{"formula": "HfTiS₄", "sg": "I4̄m2", "xc": "GGA-PBE", "atomic volume [Å³/atom]": 22.3}
{"formula": "Ba₂SrTi₃O₉", "sg": "Cm", "case": "-0.5% biaxial strain in the (001) plane", "xc": "PBE+U", "remark": "doubtful", "directional harmonic mean hole mass ⟨1/m_h*⟩⁻¹ [mₑ]": 1.137, "strain energy E_s [meV/atom]": 0.726, "mean in-plane stress σ_∥ (positive = tensile) [GPa]": -1.841}
{"formula": "EuZnSi", "sg": "Immm", "xc": "GGA-PBEsol", "maximum distance from Eu to its first-shell neighbors [Å]": 3.171}
{"formula": "InAlN₂", "sg": "Pna2₁", "case": "+1% uniaxial strain along [010]", "xc": "LDA", "directional harmonic mean hole mass ⟨1/m_h*⟩⁻¹ [mₑ]": 0.517}